Calculated properties

DFT (PBEsol) predicts that B2 C2 Mg1 (space group No. 58) (shear strain of +3.6% between the [010] and [001] directions) has a lowest optical phonon frequency at Γ (imaginary shown as negative) of 144.8 cm⁻¹, an orientationally averaged electronic relative permittivity ε_r,∞ of 8.786 and a n_avg (long-wavelength limit, mean over directions) of 2.964.

r2SCAN meta-GGA predicts that Pt1 W1 (space group No. 51) (with the lattice vectors of TaPt) has a ρ(300 K) of 23.0 μΩ·cm.

HSE06 hybrid DFT predicts that orthorhombic GeSe (under biaxial strain of -1% in the (001) plane) has a calculated energy gap of 1.34 eV. When unstrained GeSe (orthorhombic distorted rocksalt, Pnma) is measured, the band gap is 1.1 eV.

DFT (PBEsol) predicts that PtCoO2 delafossite has an elastic modulus C13 of 178.6 GPa, an elastic modulus C33 of 671.8 GPa, an elastic modulus C44 of 84.16 GPa, a Hill-averaged Poisson ratio of 0.322, an aggregate compressional wave velocity V_P of 5.942 km s⁻¹ and a transverse wave speed c_T in a polycrystalline solid of 3.046 km s⁻¹.

RS-DDH predicts that As2 Ga1 In3 P2 (space group No. 38) (shear strain of +3.38% between the [100] and [010] directions) has a calculated smallest direct gap of 0.562 eV.

DFT (PBEsol) predicts that Ba4SeS2Te (space group Pmmm) (+1% uniaxial strain along [001]) has a strain energy per atom of 0.524 meV per atom and an axial stress under uniaxial loading (tensile positive) of 0.478 GPa.

DFT-LDA predicts that Bi3 Br1 O4 (space group No. 123) has a lowest optical phonon frequency at Γ (imaginary shown as negative) of 57.60 cm⁻¹, an orientationally averaged electronic relative permittivity ε_r,∞ of 6.866, a n_avg (long-wavelength limit, mean over directions) of 2.620 and a birefringence (n_e − n_o) of -0.182.

PBEsol+D3 predicts that Cs2NaLuI6 (space group Fm-3m) (remark: doubtful: it includes the strain energy of another functional's geometry) has a formation energy per atom of -1.77 eV/atom.

PET-OMat-S (machine-learned potential) gives Rb2AuI (space group R3m) an average volume per atom of 49.0 Å³ per atom.

PET-MAD-S 1.6 (machine-learned potential) predicts that Au1 Pd3 Zn4 (space group No. 123) has an average volume per atom of 14.4 Å³ per atom.

PET-MAD-S 1.6 (machine-learned potential) gives Si7 Sn1 (space group No. 156) (under biaxial strain of +1.2% in the (0001) plane) an average volume per atom of 22.2 Å³ per atom.

DFT-LDA gives Fe3 Rh2 (space group No. 139) an electronic density of states near the Fermi level (within about 0.2 eV) of 1.197 states/eV per atom, a spin polarization around the Fermi energy of -41.94 % and a maximum site-projected spin moment of 3.000 Bohr magnetons.

r2SCAN meta-GGA predicts that Br6 Rb3 Y1 (space group No. 148) has an effective mass of electrons of 0.95 m0.

MS-B86bl predicts that Cd5 Se6 Sr1 (space group No. 12) has a formation energy per atom of -0.69 eV/atom.

HSE06 hybrid DFT predicts that Cu1 Ru2 Ti6 Zn3 (space group No. 65) has a calculated energy gap of 0.00 eV.

DFT (PBEsol) predicts that Ba1 Sb2 Sn1 Zn1 (space group No. 36) (under 2 GPa pressure) has an average volume per atom of 28.4 Å³ per atom.

DFT (PBEsol) predicts that Cd4 Mg1 S5 (space group No. 160) has a calculated smallest direct gap of 1.260 eV.

MACE-MPA-0 (machine-learned potential) predicts that Al3 Pd1 Zr2 (space group No. 166) (remark: without LO-TO splitting) has a top zone-centre optical mode of 356 cm⁻¹.

DFT (PBEsol) gives Ga1 Se1 (space group No. 225) a formation energy per atom of -0.42 eV/atom. Measurements on Ga1 Se1 (phase not stated) find a formation enthalpy of -35 kcal/mol (298 K, combustion calorimetry).

MACE-MPA-0 (machine-learned potential) predicts that ZrWAlC (space group P-3m1) has a lowest optical phonon frequency at Γ (imaginary shown as negative) of 57.65 cm⁻¹.

DFT (PBEsol) predicts that Ca1 Co1 Ge2 Mn1 (space group No. 119) (under biaxial strain of +0.5% in the (001) plane) (remark: without LO-TO splitting) has a top zone-centre optical mode of 301 cm⁻¹.

rVV10 gives Ca1 Cl1 Cs1 S1 (space group No. 160) (with the lattice vectors of CaTlSCl) (remark: without LO-TO splitting) a top zone-centre optical mode of 278 cm⁻¹.

WC predicts that Cr3 Ta4 (space group No. 139) (with the lattice vectors of Ta4Mo3) has an electronic density of states near the Fermi level (within about 0.2 eV) of 1.327 states/eV per atom.

AM05 predicts that CuAuSn (space group I4mm) has a formation energy per atom of -0.05 eV/atom.